Simulation summary

formula; symmetry; system; functional; remark; transition level ε(−/0) measured from the VBM [eV]; transition level ε(−/0) measured down from the CBM [eV]
Hf3O3N2; #8; V_N, on the 2a site, fractional coordinates 0.82, 0, 0.06; DD-RSH-CAM; further charges may be stable; 4.76; 0.60